rhombohedral H6SeSBr2 [R3m] | PBEsol+D3 (remark: doubtful: it relaxed to a cell whose proportions differ from the given one's by over 8%) | second-order elastic constant C33: 23.06 GPa | second-order elastic constant C44: 12.81 GPa | highest Γ-point phonon frequency of the simulation cell: 2039 cm⁻¹ | energy of mixing ΔE_mix (reference states: H3SBr and H3SeBr, both in space group R3m): 1.739 meV/atom | Poisson's ratio (Voigt–Reuss–Hill average): 0.312
orthorhombic In12NiCo3 [Amm2] | DFT-r2SCAN (remark: doubtful: the average over energy may be far from the value at the Fermi level itself, and can even change the other way) | density of states N(E) averaged over approximately EF ± 0.4 eV: 0.433 states/eV per atom
monoclinic CdSbP(100) surface [C2], film thickness 6.6 Å | HISS | electron affinity: 4.28 eV
Mg3Zr [P4/mmm], neutral Kr interstitial, 48-atom cell | rSCAN | density of states N(E) averaged over approximately EF ± 0.4 eV: 0.539 states/eV per atom
tetragonal SnMg2SiAs4 [I-4] | DFT-PBEsol | effective mass of electrons: 0.09 m_0
tetragonal Hf3Te2 [I4/mmm], Mn_Hf (10-fold site), 1 in every 15 substituted | MACE-MPA-0 (machine-learned potential) (remark: doubtful: it includes the strain energy of another functional's geometry) | substitution energy: 0.90 eV
cubic AlPdZrLi [F-43m], Mg_Li, 1 in every 8 substituted | DFT-PBEsol | substitution energy: 0.93 eV
InGaS2 [I4/mcm], Cd substituting for Ga, 1 in 8 | r2SCAN+D4 | density of states N(E) averaged over approximately EF ± 0.4 eV: 0.187 states/eV per atom
Ba3LaO4 [I4/mmm], (100) surface, 8.0 Å film | DFT-HSE06 (remark: doubtful: it includes the strain energy of another functional's geometry) | E_surf: 0.35 J/m2
hexagonal BiHf4AsP2 [P-6m2] | DFT-r2SCAN | a-axis length: 3.767 Å | length of lattice vector c: 12.98 Å
orthorhombic Ir2Ti2Gd [Fmmm] | PBEsol+DMFT | maximum PM-phase persistent d-shell moment: 0.131 Bohr magnetons | max. instantaneous d moment: 1.581 Bohr magnetons | m*/m_band: 1.087
tetragonal caesium uranate(100) surface [I4/mmm], film thickness 6.5 Å | DFT-r2SCAN | E_surf: 0.55 J/m2
rhombohedral SnCdSeTe [R3m] | vdW-DF-C09 | computed minimum direct band gap: 0.437 eV
monoclinic manganese(II) diarsenate(110) surface [C2/m], film thickness 5.2 Å | r2SCAN+rVV10 (remark: not the ground state) | ionization energy: 6.34 eV
orthorhombic Cu5Pd6V [Cmmm] | DFT-PBEsol | bulk modulus: 192 GPa
Ga2Al2As3Sb [Cm], neutral Ga vacancy (site 1 of 4), 48-atom cell | revM06 | computed energy gap between occupied and unoccupied states: 0.000 eV | maximum site-projected spin moment: 0.346 Bohr magnetons
hexagonal Ag2Ba(11-20) surface [P6/mmm], film thickness 7.2 Å | DFT-PBEsol | E_surf: 0.70 J/m2
tetragonal MoHf2Si2(101) surface [P4/mbm], film thickness 11.4 Å | DFT-r2SCAN | work function Φ: 3.79 eV
cubic SrNaAs(110) surface [F-43m], film thickness 12.6 Å | DFT-HSE06 | computed energy band gap: 1.38 eV
monoclinic MoCu4SO10 [Cm] | PET-OMat-S (machine-learned potential) | Debye temperature ΘD from the average sound velocity: 273.6 K
monoclinic Zn3Mg5 [C2/m], Ga_Zn (next to 8 Mg and 4 Zn), 1 in every 12 substituted | DFT-PBEsol (remark: doubtful) | substitution energy: -0.11 eV
HgAl2SeTe3 [P1], neutral Se-on-Te antisite (site 1 of 3), 35-atom cell, from the pure elements | revTPSS (remark: doubtful: it includes the strain energy of another functional's geometry) | ΔEf: -0.52 eV
YRh2B2C [I4/mmm] | r2SCAN+SOC | density of states N(E) averaged over approximately EF ± 0.2 eV: 0.319 states/eV per atom
AgCd2GaS4 [I-42m], (100) surface, 8.6 Å film | HSE12 | electron affinity: 4.46 eV